the reaction SiH2I* → SiHI* + H* on Si-terminated hexagonal MoSi2(10-11)
functional: optB88-vdW//rev-vdW-DF2
remark: not checked against measurements; the surface itself rearranges
ΔE_rxn (species adsorbed separately): -0.56 eV

two-atom system of uncharged Sn and La in free space, lowest potential curve found, separated-atom asymptote set to zero
functional: scalar-relativistic r²SCAN
remark: not checked against measurements; r2SCAN's free La atom has a configuration that isn't the lowest in CCSD(T)
interatomic potential at 1.2 Å: 137.0 eV
interatomic potential at 1.3 Å: 94.73 eV
interatomic potential at 1.4 Å: 66.00 eV
interatomic potential at 1.5 Å: 45.78 eV
interatomic potential at 1.6 Å: 31.39 eV
interatomic potential at 1.8 Å: 13.84 eV

cyclo[CH(CH2CH3)CH2CH2CH2CH2CH2]* on Ru(0001)
functional: optB88-vdW//rev-vdW-DF2
remark: the same calculation in rev-vdW-DF2 missed its lab check on binding energies
Gibbs adsorption energy within the harmonic approximation at 200 °C and 10 Pa: 0.15 eV
Gibbs adsorption energy within the harmonic approximation at 300 °C and 10 Pa: 0.41 eV
Gibbs adsorption energy within the harmonic approximation at 400 °C and 10 Pa: 0.67 eV

wurtzite BeO, P-for-Be substitution
functional: G0W0@r²SCAN + r²SCAN relaxation energies
remark: an unsure finite-size correction; the host's gap may be too narrow; not converged with the cell's size; not checked against measurements
ε(3+/+) − Ev: 5.40 eV
ε(2-/3-) − Ev: 8.08 eV

Pb3Zr5Si in P6_3/mcm, no. 193, at the r2SCAN equilibrium geometry
functional: LAK + Boltzmann transport with a constant mean free path
remark: not checked against measurements
three-axis average of the transverse orbital MR at a field-mean free path product of 100 T nm: 4.1 %
three-axis average of the transverse orbital MR at a field-mean free path product of 1000 T nm: 79 %
longitudinal orbital magnetoresistance Δρ/ρ at Bℓ = 100 T nm, averaged over three axes: 2.0 %
longitudinal orbital magnetoresistance Δρ/ρ at Bℓ = 1000 T nm, averaged over three axes: 25 %

ScBr3 adsorbed on Sc/Si-terminated ScSi(010) (axes c < a < b)
functional: rev-vdW-DF2
remark: this method missed its lab check; the program warned about an electronic state
binding energy to the surface (negative if bound): -4.05 eV
formation energy w.r.t. Sc(s) + HBr(g) + H2(g): -8.42 eV

low-cristobalite SiO2(101) with 4.9 single silanol groups per square nanometre, reaction O-SiH(NMe2)2* + H2O → O-SiH(NMe2)(OH)* + HNMe2 (co-reactant's ligand exchange; following O-H* + SiH(NMe2)3 → O-SiH(NMe2)2* + HNMe2; the grafted Si is bonded to one O of the surface), 1.63 nm² supercell
functional: transition-state theory on r²SCAN+rVV10
remark: this method missed its lab check on barriers; a higher saddle may lie on the way
log10 of the surface reaction rate constant in s⁻¹, starting from the adsorbed state, at 300 °C: 5.0
log10 of the surface reaction rate constant in s⁻¹, starting from the adsorbed state, at 400 °C: 6.0

the gas-phase dissociative ionization e⁻ + Zn(iBu) → Zn⁺ + iBu + 2 e⁻
functional: PBE0-D3(BJ)//ωB97X-D3(BJ)
remark: not checked against measurements
thermochemical reaction threshold ΔE(0 K): 9.86 eV